Simulation summary

Within r2SCAN, from the Fermi surface, ScTe (P63/mmc) is found to have a mean plasma energy ħω_p of 2.26 eV.
RbSn2P2 (R-3m) was studied in r2SCAN, from the Fermi surface, where its mean plasma energy ħω_p equals 2.15 eV.